monoclinic F₂Na₉O₂₀Si₄U₃ [P2/m] by r2SCAN+U -> shear modulus of elasticity 36.4 GPa, E-modulus 93.2 GPa, Poisson ratio 0.28, crystallographic density D_x 4.53 g/cm^3, bulk modulus under hydrostatic loading 68.8 GPa, universal anisotropy index A^U 0.46
Sr2MgNi4Sn3 [P-4m2] by r2SCAN meta-GGA -> average net Bader charge per Sr atom 1.37 e, average net Bader charge per Mg atom 1.43 e, average net Bader charge per Ni atom -0.78 e, average net Bader charge per Sn atom -0.34 e
C11H18N4O2S2 [P-1] by r2SCAN+rVV10 -> E_f -0.1 eV atom⁻¹
orthorhombic In₅Sc₆Zr [Immm] by r2SCAN meta-GGA -> Sc 3d orbital occupancy per atom 1.8, Sc 3d-band center vs. E_F (occupied states) -1.37 eV, Zr 4d orbital occupancy per atom 3.2, Zr 4d-band center vs. E_F (occupied states) -1.18 eV, In 5s orbital occupancy per atom 1.2, In 5s-band center vs. E_F (occupied states) -5.89 eV
Sr2NiGa [R3m] by r2SCAN+rVV10 -> absorption cross section per unit volume of a small sphere in water from 400 to 700 nm 42 μm²/μm³, absorption cross section per unit volume of a small sphere in water from 700 to 1350 nm 8.1 μm²/μm³
monoclinic C₆H₁₄N₄O₄S [C2/c] by r2SCAN+rVV10 shifted to the HSE06 gap -> optical absorption edge at 1 μm⁻¹ (direct transitions only) 6.51 eV, calculated offset of the absorption onset above the band gap 0.08 eV, optical absorption edge at 10 μm⁻¹ (direct transitions only) 6.82 eV, linear absorption coefficient (direct transitions, 589 nm) 0.00 per μm, ideal solar conversion efficiency of a 0.5 micron thick PV cell without phonon-assisted absorption 0.0 %
NiBi3Te [P21/m] by r2SCAN+rVV10 -> plasma frequency ω_p 3.34 eV, Fermi-surface rms average of v_F 5.76 ×10⁵ m/s, λ × ρ_0 27.4 ×10⁻¹⁶ Ω m², lowest free-carrier plasma energy 1.91 eV, largest principal plasma frequency 3.89 eV, ρλ along the most favorable axis 21.1 ×10⁻¹⁶ Ω m²
monoclinic AsH₄NO₂ [P2₁/c] by r2SCAN+rVV10 shifted to the HSE06 gap -> optical absorption edge at 1 μm⁻¹ (direct transitions only) 5.17 eV, calculated offset of the absorption onset above the band gap 0.28 eV, optical absorption edge at 10 μm⁻¹ (direct transitions only) 5.26 eV, linear absorption coefficient (direct transitions, 589 nm) 0.00 per μm, ideal solar conversion efficiency of a 0.5 micron thick PV cell without phonon-assisted absorption 0.0 %